Calculated properties

formula, space group, case, theory, remark, result
Zr4AlN2 (0001), "P63/mmc, No. 194", -, r2SCAN, -, adsorption energy of whole H2O in r2SCAN -0.77 eV
HfV3O9, "P21/c, No. 14", -, r2SCANh, -, calculated least direct gap 2.59 eV; density 4.12 g/cm³; energy above competing phases 47 meV/atom
CaTa2Ru3, P4/mmm, (001) surface, r2SCAN, "on (001), C next to Ca, H to Ca and Ru", barrier to splitting gaseous CH4 in r2SCAN 0.848 eV; energy of CH4's fragments side by side in r2SCAN -0.12 eV; transition-state energy for splitting CH4 in r2SCAN 0.85 eV
Zn(NH3)CO3, "Pna21, No. 33", -, r2SCAN+rVV10, -, volume 10.1 Å³ per atom
Cs12PbHg11Sb12Se36, "Cm, No. 8", -, HSEsol, -, volume 32.4 Å³ per atom
Mo2C, "P-31m, No. 162", dilute Ti solute, r2SCAN, -, heat of solution of Ti -1.60 eV; heat of solution of Ti at saturation 0.32 eV; change of volume by one atom of Ti 0.0 Å³
Rb2Pb2Ge2O7, P-3m1, -, r2SCAN+rVV10, -, energy of formation -1.80 eV per atom
Hf8C4N, "R-3m, No. 166", -, r2SCAN, -, volume 15.0 Å³ per atom
HfCu2Zn, Fm-3m, -, r2SCAN, -, density 10.76 g/cm³; cohesive energy 4.12 eV/atom; states at Fermi level 0.314 per eV per atom
La3InN, "Cmcm, No. 63", neutral N monovacancy, r2SCAN, -, change of the net moment by a vacancy 0.00 μB
MgGeTeO6, "P42nm, No. 102", -, HSEsol, -, energy of formation -1.75 eV per atom
Li2NbO3, "Immm, No. 71", -, r2SCAN, -, shear modulus 101 GPa; Young's modulus 247 GPa
Ca7PdPt24O48, "Cmmm, No. 65", -, PBEsol, -, density 10.35 g/cm³; energy above competing phases 4 meV/atom
CoSc8Al7F48, "R-3, No. 148", -, PBE0, -, volume 13.9 Å³ per atom
Ni2ScSbO6, "R3, No. 146", -, r2SCAN+U+rVV10, -, bulk modulus 196 GPa
Bi4InS7, "Cm, No. 8", -, r2SCAN+rVV10, -, energy of formation -0.43 eV per atom
Ti3C2As, "P63/mmc, No. 194", -, PBEsol, -, shear modulus 92 GPa; Young's modulus 239 GPa
MgHf2, I4/mmm, -, r2SCAN, -, energy of formation 0.01 eV per atom
MgRh6Si3Sb (0001), "P-6m2, No. 187", -, RPBE, -, adsorption energy of CO by RPBE -2.43 eV
Cu5Au7 (20-1), "C2/m, No. 12", -, r2SCAN, perhaps lowered by a distortion, surface energy 1.11 J/m²
Zr3Sn4Sb2 (201), "C2, No. 5", -, r2SCAN, -, surface energy 0.94 J/m²
BaGa2As2, P21/c, -, HSE06, -, calculated band gap 1.67 eV
Ca2Bi2O5, "P-1, No. 2", Be in an interstitial position, "the study of a defect (r2SCAN, against HSE06's band edges)", -, "defect's formation energy in mid-gap, under the growth that favours it 0.61 eV"
WRu3 (10-10), "P-6m2, No. 187", -, r2SCAN, -, surface energy 2.87 J/m²
TiV2C, "Cmcm, No. 63", dilute N solute, r2SCAN, -, heat of solution of N on C's site -2.76 eV; heat of solution of N on C's site at saturation 1.11 eV; change of volume by one atom of N on C's site -1.2 Å³
Mo3Sb7, "Im-3m, No. 229", -, r2SCAN, -, energy of formation 0.00 eV per atom
Zn2TaN3, Cmc21, no spin, HSE06, -, calculated least direct gap 3.53 eV; density 7.74 g/cm³
ordered Cd0.25Zn0.75S, "P-43m, No. 215", -, r2SCAN+rVV10, -, energy of formation -0.91 eV per atom
YAl3N4, "Cm, No. 8", Mn substitutional on Al, "r2SCAN, against HSE06's band edges", -, "defect's donor level, below the conduction-band bottom 2.38 eV; defect's acceptor level, above the valence-band top 2.10 eV; defect's deepest level, from the nearer band edge 1.61 eV"
Zr2Mo2C3, "C2/m, No. 12", -, "r2SCAN, quasi-harmonic to first order", -, mean linear thermal expansion at 300 K by r2SCAN 5.3 10⁻⁶/K; mean linear thermal expansion from 300 to 1000 K by r2SCAN 6.4 10⁻⁶/K; mean Grüneisen parameter at 300 K by r2SCAN 1.35; thermal pressure coefficient at 300 K by r2SCAN 3.26 MPa/K
Zr7WMo8O32, "I-42m, No. 121", -, r2SCAN+U, -, net moment 0.38 μB per atom
InTi4N3, P63/mmc, "neutral In vacancy, In-rich", r2SCAN, -, defect formation energy 1.89 eV